Calculated properties

- gas-phase reaction InMe2(StBu) → InMe2(SH) + Me2C=CH2: PBE0-D3(BJ) (remark: not checked against measurements) ΔS‡ (298 K, 1 bar), one step 42 J/(mol K)
- gas-phase reaction SiF4 + CH3CH(CH3)OH → SiF3OCH(CH3)2 + HF: ωB97X-D3(BJ) Δ‡S at 298 K and 1 bar (singlet PES, referenced to separated reactants) -165.0 J/(mol K), ΔZPE‡ (singlet, relative to separated reactants) -4.0 kJ mol⁻¹
- gas-phase reaction SiBr2(NH2)2 + NH3 → SiBr(NH2)3 + HBr: ωB97X-D3(BJ) Δ‡S at 298 K and 1 bar (singlet PES, referenced to separated reactants) -157.8 J/(mol K), ΔZPE‡ (singlet, relative to separated reactants) -3.3 kJ mol⁻¹
- gas-phase abstraction by atomic F from Ni(tmeda)Cl2, giving Ni(CH3N(CH2)CH2CH2N(CH3)CH3)Cl2 and HF, tmeda: tetramethylethylenediamine: ωB97X-D3(BJ) (remark: spin-contaminated) ΔS‡(298 K, 1 bar) relative to separated reactants on the doublet surface -145.6 J/(mol K), ZPE correction to the doublet barrier height measured from the isolated reactants -4.6 kJ mol⁻¹
- the gas-phase protolysis MoCp2Cl2 + N2H4 → Mo(NH2NH)CpCl2 + CpH: ωB97X-D3(BJ) Δ‡S at 298 K and 1 bar (singlet PES, referenced to separated reactants) -197.8 J/(mol K), ΔZPE‡ (singlet, relative to separated reactants) -7.0 kJ mol⁻¹
- gas-phase reaction GeH4 + PH3 → GeH3PH2 + H2: ωB97X-D3(BJ) Δ‡S at 298 K and 1 bar (singlet PES, referenced to separated reactants) -120.0 J/(mol K), ΔZPE‡ (singlet, relative to separated reactants) -1.7 kJ mol⁻¹
- the gas-phase oxidative addition Ir(MeCp) + H2S → IrH(MeCp)(SH): ωB97X-D3(BJ) Δ‡S at 298 K and 1 bar (singlet PES, referenced to separated reactants) -168.1 J/(mol K), ΔZPE‡ (singlet, relative to separated reactants) 5.5 kJ mol⁻¹
- the gas-phase ligand exchange RhH(CO)4 + In(CH3)3 → Rh(CH3)(CO)4 + InH(CH3)2: ωB97X-D3(BJ) Δ‡S at 298 K and 1 bar (singlet PES, referenced to separated reactants) -195.9 J/(mol K), ΔZPE‡ (singlet, relative to separated reactants) 0.4 kJ mol⁻¹
- gas-phase oxidative addition of Cl2 to PtCl2(CO)2 to form PtCl4(CO)2: ωB97X-D3(BJ) (remark: spin-contaminated) Δ‡S at 298 K and 1 bar (singlet PES, referenced to separated reactants) -139.9 J/(mol K), ΔZPE‡ (singlet, relative to separated reactants) -4.0 kJ mol⁻¹
- gas-phase reaction Ga(CH3)2F + HF → Ga(CH3)F2 + CH4: ωB97X-D3(BJ) Δ‡S at 298 K and 1 bar (singlet PES, referenced to separated reactants) -142.7 J/(mol K), ΔZPE‡ (singlet, relative to separated reactants) -0.4 kJ mol⁻¹
- the gas-phase ligand exchange TaH3(CH3O)2 + SiH4 → TaH4(CH3O) + SiH3OCH3: ωB97X-D3(BJ) Δ‡S at 298 K and 1 bar (singlet PES, referenced to separated reactants) -159.5 J/(mol K), ΔZPE‡ (singlet, relative to separated reactants) 11.7 kJ mol⁻¹
- the gas-phase protolysis Ni(CH2CHCH2)Cp + CH3CH(CH3)OH → Ni(CH3CH(CH3)O)Cp + CH3CHCH2: ωB97X-D3(BJ) entropy of activation along the spin-triplet route from free reactants at 298 K (1 bar standard state) -158.8 J/(mol K), zero-point vibrational energy (ZPVE) contribution to the enthalpy of activation from the isolated reactants on the triplet surface -12.8 kJ mol⁻¹